First-principles data

When hafnium-site ruthenium in ferroelectric orthorhombic hafnium oxide is calculated with HSE06 (remark: less sure for a partly filled d or f shell; the host's gap may be too narrow), the ε(-/2-) − E_v is 3.97 eV, the E_c − ε(-/2-) is 2.10 eV, the ε(2-/4-) − E_v is 4.87 eV and the E_c − ε(2-/4-) is 1.20 eV. We ran HISS on nitrogen-site phosphorus in β-silicon nitride (N site type: 3 × Si at mean 1.74 Å, spin polarization 1 μB at q = -1 and 0 μB at q = -2, metastable minimum used for q = -1) (remark: one charge is never the lowest (negative U); this method missed its lab check) and found that its ε(-/2-) − E_v is 4.35 eV and its E_c − ε(-/2-) is 2.27 eV. We ran DD-RSH-CAM on a platinum interstitial defect in 3C-silicon carbide [F-43m, No. 216] (remark: a lower state may be missing; spin-orbit coupling matters here, and is left out; less sure for a partly filled d or f shell; this method missed its lab check) and found that its ε(2+/+) − E_v is 0.98 eV, its E_c − ε(2+/+) is 1.46 eV, its ε(+/0) − E_v is 1.32 eV and its donor ionization energy (+/0) is 1.12 eV. When a missing indium atom in InGaZnO4 (IGZO) [P2/m, No. 10] (cation-ordered structure, In site coordinated by 6 O, average distance 2.19 Å, total magnetic moment 2 μB for q = -1 and 1 μB for q = -2) is calculated with r2SCAN (remark: one charge is never the lowest (negative U); this method missed its lab check), the ε(-/2-) − E_v is 0.43 eV and the E_c − ε(-/2-) is 1.36 eV. When free-standing 2H-MoS2 monolayer with an adsorbed Sb atom is calculated with dielectric-dependent range-separated hybrid r2SCAN (remark: such values missed their lab check), the ε(+/0) − E_v is 1.16 eV, the donor ionization energy (+/0) is 1.59 eV, the defect level ε(+1/0) with respect to the vacuum level is -5.50 eV, the acceptor ionization energy (0/-) is 2.61 eV, the E_c − ε(0/-) is 0.14 eV and the defect level ε(0/-1) with respect to the vacuum level is -4.05 eV.